Calculated properties

Within PET-OMAD-S (machine-learned potential), CuBa2P2 (space group Cmc21) (applied [100]–[001] shear of +3%) is found to have an E_strain of 0.872 meV per atom and a τ_shear of 0.411 GPa.

InCdLiSe3 (space group Cm) ((010) in-plane biaxial strain of +3%, no out-of-plane cell relaxation) was studied in GGA-PBEsol, where its E_strain equals 11.38 meV per atom and its average in-plane stress (σ_xx + σ_yy)/2 (tensile > 0) equals 2.149 GPa.

CuLaO3 (space group R-3c) (-3% strain applied along the [0001] axis) was studied in SevenNet-l3i5 (machine-learned potential), where its E_strain equals 5.753 meV per atom and its applied uniaxial stress (σ > 0 for tension) equals -5.211 GPa.

Within rev-vdW-DF2, ZrSn2S4Se2 (space group C2/m) (+3% biaxial strain in the (001) plane, other dimensions held) is found to have an E_strain of 16.79 meV per atom and an average in-plane stress (σ_xx + σ_yy)/2 (tensile > 0) of 3.573 GPa.

Within GGA-PBEsol, CdPb2S3 (space group I4/mmm) ((110) in-plane biaxial strain of +1.5%, no out-of-plane cell relaxation) is found to have an E_strain of 4.272 meV per atom and an average in-plane stress (σ_xx + σ_yy)/2 (tensile > 0) of 1.949 GPa.

Within GGA-PBEsol, In2Au4BiSb (space group Amm2) (+0.8% uniaxial strain along [010]) (remark: doubtful) is found to have an E_strain of 0.262 meV per atom.

Within r²SCAN, Al3In2Sc2N7 (space group Cm) (-0.8% strain applied along the [010] axis) is found to have an E_strain of 0.584 meV per atom and an applied uniaxial stress (σ > 0 for tension) of -2.032 GPa.

PtZn8 (space group I4/mmm) (+1% biaxial strain in the (001) plane) was studied in GGA-PBEsol (remark: doubtful), where its E_strain equals 0.683 meV per atom.

hcp Ru (space group P63/mmc) (applied [1-100]–[0001] shear of +3.38%) was studied in EAM (force field), where its E_strain equals 9.673 meV per atom and its τ_shear equals 6.814 GPa.

SrTa2O6 (space group P4/mmm) (+1% biaxial strain in the (001) plane) was studied in PET-OMAD-S (machine-learned potential), where its E_strain equals 3.662 meV per atom and its average in-plane stress (σ_xx + σ_yy)/2 (tensile > 0) equals 4.233 GPa.

RhRb3O4 (space group I4/mmm) (uniaxial strain ∥ [100]: -3%, transverse dimensions constant) was studied in PET-OMat-S (machine-learned potential), where its E_strain equals 4.598 meV per atom and its applied uniaxial stress (σ > 0 for tension) equals -2.447 GPa.

CoPuC2 (space group Amm2) (+2.25% (001) biaxial strain) was studied in CHGNet 0.3.0 (machine-learned potential), where its E_strain equals 6.495 meV per atom and its average in-plane stress (σ_xx + σ_yy)/2 (tensile > 0) equals 3.426 GPa.

Ti3HfO8 (space group Cm) (+1% (100) biaxial strain) was studied in GGA-PBEsol, where its E_strain equals 1.831 meV per atom and its average in-plane stress (σ_xx + σ_yy)/2 (tensile > 0) equals 2.590 GPa.

Within BEEF-vdW, Cd3MgS3Se (space group Pmmm) (-0.75% (100) biaxial strain) is found to have an E_strain of 1.184 meV per atom and an average in-plane stress (σ_xx + σ_yy)/2 (tensile > 0) of -0.933 GPa.

AlGa3In4As8 (space group P-4m2) (-1.5% strain applied along the [110] axis) was studied in GGA-PBEsol, where its E_strain equals 1.074 meV per atom and its applied uniaxial stress (σ > 0 for tension) equals -0.850 GPa.

Within MACE-MPA-0 (machine-learned potential), tetragonal TiCaO3 (+0.75% strain applied along the [110] axis) is found to have an E_strain of 0.503 meV per atom and an applied uniaxial stress (σ > 0 for tension) of 1.856 GPa.

Si2CN4 (space group Aea2) (-1.5% (010) biaxial strain) was studied in r²SCAN, where its E_strain equals 3.476 meV per atom and its average in-plane stress (σ_xx + σ_yy)/2 (tensile > 0) equals -2.843 GPa.

Within GGA-PBEsol, In4AgCo2Ti4 (space group P2/m) (+2.4% (001) biaxial strain) is found to have an E_strain of 10.23 meV per atom and an average in-plane stress (σ_xx + σ_yy)/2 (tensile > 0) of 3.880 GPa.

Within GGA-PBEsol, chalcopyrite InCuTe2 (uniaxial strain ∥ [001]: -2.25%, transverse dimensions constant) is found to have an E_strain of 3.418 meV per atom and an applied uniaxial stress (σ > 0 for tension) of -1.580 GPa.

vacancy-ordered double perovskite Rb2PtCl6 (space group Fm-3m) (+1% biaxial strain in the (001) plane) was studied in GGA-PBEsol, where its E_strain equals 0.365 meV per atom and its average in-plane stress (σ_xx + σ_yy)/2 (tensile > 0) equals 0.212 GPa.

Bi3ScSb2Te9 (space group P3m1) (uniaxial strain ∥ [11-20]: +1%, transverse dimensions constant) was studied in SevenNet-l3i5+D3(BJ) (machine-learned potential), where its E_strain equals 0.606 meV per atom and its applied uniaxial stress (σ > 0 for tension) equals 0.594 GPa.

Within MACE-MPA-0 (machine-learned potential), InPd2Hf (space group P4/mmm) (-0.8% (001) biaxial strain) is found to have an E_strain of 1.193 meV per atom and an average in-plane stress (σ_xx + σ_yy)/2 (tensile > 0) of -1.288 GPa.

Within PET-OMAD-S (machine-learned potential), ZnHg2Sb2 (space group P3m1) (-1% (0001) biaxial strain) is found to have an E_strain of 0.983 meV per atom and an average in-plane stress (σ_xx + σ_yy)/2 (tensile > 0) of -0.622 GPa.

Within r²SCAN, Ag2GeSiTe4 (space group Fmm2) (-1% uniaxial strain along [001]) is found to have an E_strain of 0.272 meV per atom and an applied uniaxial stress (σ > 0 for tension) of -0.255 GPa.

Within SevenNet-l3i5+D3(BJ) (machine-learned potential), orthorhombic ZnGeN2 (space group Pna21) (+2.25% uniaxial strain along [100]) is found to have an E_strain of 4.212 meV per atom and an applied uniaxial stress (σ > 0 for tension) of 5.267 GPa.

pyrite-type PbO2 (+1% strain applied along the [111] axis) was studied in DFT-LDA, where its E_strain equals 0.658 meV per atom and its applied uniaxial stress (σ > 0 for tension) equals 1.917 GPa.

BiCoLa4Sb (space group Amm2) (+1.5% strain applied along the [100] axis) was studied in MACE-MPA-0 (machine-learned potential), where its E_strain equals 1.234 meV per atom and its applied uniaxial stress (σ > 0 for tension) equals 0.859 GPa.

Ti3AlN (space group Pm-3m) (+3% biaxial strain in the (111) plane) was studied in SCAN+rVV10 (remark: doubtful), where its E_strain equals 19.46 meV per atom.

PdMo (space group Pmma) (+1.5% (100) biaxial strain) was studied in EAM (force field), where its E_strain equals 4.797 meV per atom and its average in-plane stress (σ_xx + σ_yy)/2 (tensile > 0) equals 3.036 GPa.

rhombohedral AlBiO3 (space group R3c) (+1.2% strain applied along the [11-20] axis) was studied in GGA-PBEsol, where its E_strain equals 1.015 meV per atom and its applied uniaxial stress (σ > 0 for tension) equals 2.713 GPa.

AlCuZr (space group Imma) (-1.5% strain applied along the [010] axis) was studied in PET-OMAD-S (machine-learned potential), where its E_strain equals 2.040 meV per atom and its applied uniaxial stress (σ > 0 for tension) equals -2.744 GPa.

simple cubic Si (+0.75% (001) biaxial strain) was studied in optB88-vdW (remark: doubtful: the k-mesh, or the interpolation on it, may be too coarse), where its E_strain equals 1.521 meV per atom and its average in-plane stress (σ_xx + σ_yy)/2 (tensile > 0) equals 1.633 GPa.